r²SCAN+rVV10 gives LaCoC2 (lanthanum cobalt carbide) in Amm2 a formation energy per atom of -0.35 eV atom⁻¹.